{"formula": "As₂BaMgSr(100) surface", "sg": "Cmc2₁, no. 36", "case": "slab thickness = 9.0 Å", "xc": "N12-SX", "electron affinity (EA) [eV]": 2.34}
{"formula": "Pt2CuAl", "sg": "P4/mmm", "case": "Ge substituting for Pt, 1 in 16", "xc": "r²SCAN", "substitutional energy [eV]": 2.14}
{"formula": "CoFeSb₂Ti₂", "sg": "R3m, no. 160", "case": "neutral v_Sb (next to 1 Co and 3 Fe), 24-atom supercell, referenced to the pure elements", "xc": "GGA-PBEsol", "E_form [eV]": 4.92}
{"formula": "NbRu₃Si₂", "sg": "P4/mmm, no. 123", "case": "W_Nb, 1 out of 4", "xc": "HSE", "substitutional energy [eV]": 0.62}
{"formula": "Cu₆LaNi₆", "sg": "C2/m, no. 12", "xc": "LDA", "D(E) averaged from about 0.4 eV below to about 0.4 eV above E_F [states/eV per atom]": 0.826}
{"formula": "Fe8Co2Si", "sg": "C2/m", "case": "(100) surface, 13.7 Å film", "xc": "HSEsol", "remark": "doubtful: it includes the strain energy of another functional's geometry", "surface energy per unit area [J/m²]": 2.74}
{"formula": "AlCdSbSe", "sg": "R3m, no. 160", "case": "Ga_Al, doped with 12.5% gallium", "xc": "HSE", "theoretical widest gap in the density of states around E_F [eV]": 1.201, "theoretical energy gap between occupied and unoccupied states [eV]": 1.201}
{"formula": "NbNiO₄", "sg": "C2/m, no. 12", "xc": "r²SCAN", "D(E) averaged from about 0.4 eV below to about 0.4 eV above E_F [states/eV per atom]": 0.369}